Ba2MnTeO6 (space group Fm-3m) by DFT-PBEsol (remark: not the ground state; without LO-TO splitting) => top zone-centre optical mode 565 cm⁻¹
tetragonal Cd4MgS5 (space group I-4m2) by DFT-HSE06 => computed minimum direct energy gap 2.468 eV
tetragonal LaAgMgIn4 (space group P4/mmm) by DFT-HSE06 => v_t (polycrystal) 2.119 km/s, Θ_D (elastic) 238.1 K
CaPdRhP2 (space group I-4m2), on the lattice of CaPdNiP2 by DFT-PBEsol => room-temperature resistivity 22.4 μΩ-cm
SrH4O2BrCl (space group Cm) by DFT-HSE06 => computed electronic band gap 6.13 eV
trigonal MgTlBiCl6 (space group P312), (11-20)-plane biaxial strain: +1.2% by PET-OMat-S (machine-learned potential) => average volume per atom 32.8 A^3/atom
rhombohedral Sr2Al3Ge (space group R-3m) by DFT-r2SCAN => average volume per atom 22.9 A^3/atom
tetragonal Cs2TeCl4IBr (space group I4mm) by DFT-r2SCAN => relative permittivity ε_r (electronic contribution, averaged over directions) 3.503, directionally averaged long-wavelength refractive index 1.872, refractive index difference n_e − n_o 0.167